When the (010) surface of BaCaSn in Pnma (10.5 Å film) is calculated with MACE-MPA-0 (machine-learned potential), the surface energy is 0.53 J/m2. When a 2D form of rhombohedral TiP2S6 in R3 (N = 2 layers) is calculated with PET-MAD-S 1.6+D3(BJ) (machine-learned potential), the energy of cleavage is 0.33 J/m2.